DFT results

Ti7TaC8 [Fm-3m] by DFT (r2SCAN) → density 6.19 g/cm³, energy above competing phases -2 meV/atom, cohesive energy 7.33 eV/atom, states at Fermi level 0.17 per eV per atom
hexagonal LiMnO4·3H2O [P6_3mc] by DFT (r2SCAN) → density 2.19 g/cm³, energy above competing phases 46 meV/atom, cohesive energy 3.82 eV/atom; vs experiment: density 2.06 g/cm³
orthorhombic Cu2NiO3 [Pmmn] by r²SCAN+DMFT at 600 K → magnetic ions' share of the states at the poorer edge of the gap by DMFT, taken as 0 if there is no gap or a wide band sets it 32 %
trigonal Ba2MgH6 [P-3m1] by diffusion Monte Carlo on cohesion (with LDA's fixed nodes) → cohesive energy by diffusion Monte Carlo 2.74 eV per atom
rhombohedral Ba3N2 [R-3c] by DFT (r2SCAN) → shear modulus 11 GPa, Young's modulus 30 GPa
NiAs-type MnSe by DFT (r2SCAN) → bulk modulus 70 GPa
triclinic SnVO4 [P-1] by r²SCAN+U → bulk modulus 212 GPa
orthorhombic Cu2NiTeO6 [I2_12_12_1] by r²SCAN+U+rVV10 → bulk modulus 172 GPa